Fe3Ir in P4/mmm by DFT (r2SCAN) => nearest neighbours (Fe–Fe) 2.51 Å, nearest neighbours (Fe–Ir) 2.58 Å
Rb2CuV2O4(PO4)2 in P21/c by r2SCAN+U => nearest neighbours (P–O) 1.52 Å, nearest neighbours (V–O) 1.62 Å, nearest neighbours (Cu–O) 1.92 Å, nearest neighbours (Rb–O) 2.86 Å
Y4NS2 in R-3m by DFT (r2SCAN) => nearest neighbours (Y–N) 2.49 Å, nearest neighbours (Y–S) 2.77 Å
LaYBiO2 in I4mm by DFT (r2SCAN) => nearest neighbours (Y–O) 2.25 Å, nearest neighbours (La–O) 2.36 Å, nearest neighbours (Y–Bi) 3.60 Å
C14H14Mn2N2O16P2 in P-1 by r2SCAN+rVV10 => nearest neighbours (H–O) 1.00 Å, nearest neighbours (N–H) 1.07 Å, nearest neighbours (H–C) 1.08 Å, nearest neighbours (C–O) 1.24 Å, nearest neighbours (C–C) 1.38 Å, nearest neighbours (P–O) 1.52 Å
ZrTiAl4 in F-43m by DFT (r2SCAN) => nearest neighbours (Al–Al) 2.61 Å, nearest neighbours (Ti–Al) 3.06 Å, nearest neighbours (Zr–Al) 3.06 Å
Li4SrCu3F12 in Im-3 by DFT (r2SCAN) => nearest neighbours (Cu–F) 1.90 Å, nearest neighbours (Li–F) 1.99 Å, nearest neighbours (Sr–F) 2.64 Å
Ta3Fe2Ru in P4/mmm by DFT (r2SCAN) => nearest neighbours (Ta–Fe) 2.63 Å, nearest neighbours (Ta–Ru) 2.73 Å
ZnGa2Te2S2 in P1 by r2SCAN+rVV10 => nearest neighbours (Ga–S) 2.30 Å, nearest neighbours (Zn–S) 2.34 Å, nearest neighbours (Ga–Te) 2.60 Å
La3Pt8In in R3m by DFT (r2SCAN) => nearest neighbours (Pt–Pt) 2.73 Å, nearest neighbours (Pt–In) 2.98 Å, nearest neighbours (La–Pt) 3.10 Å
BiIn2MoO8 in Cmmm by DFT (r2SCAN) => nearest neighbours (Mo–O) 1.93 Å, nearest neighbours (Bi–O) 2.12 Å, nearest neighbours (In–O) 2.13 Å
TiNb11 in Cmmm by DFT (r2SCAN) => nearest neighbours (Nb–Nb) 2.83 Å, nearest neighbours (Ti–Nb) 2.87 Å
Ti3Ir2Cu in Cmmm by DFT (r2SCAN) => nearest neighbours (Ti–Cu) 2.62 Å, nearest neighbours (Ti–Ir) 2.67 Å
KLiY2O4 in Cmcm by DFT (r2SCAN) => nearest neighbours (Li–O) 1.90 Å, nearest neighbours (Y–O) 2.25 Å, nearest neighbours (K–O) 2.81 Å
Tl5I5Cl in C2/m by r2SCAN+rVV10 => nearest neighbours (Tl–Cl) 3.17 Å, nearest neighbours (Tl–I) 3.26 Å
Fr2AuAsCl6 in Fm-3m by r2SCAN+rVV10 => nearest neighbours (As–Cl) 2.52 Å, nearest neighbours (Au–Cl) 2.67 Å, nearest neighbours (Fr–Cl) 3.67 Å